Simulation summary

one Ti atom on a perfect, vacancy-free 1T-HfS2 ML sheet (freestanding) by rev-vdW-DF2 on r2SCAN+rVV10 geometries (remark: not checked against measurements; assumes that the spin changes freely) => through-sheet diffusion barrier from where the atom lands 2.83 eV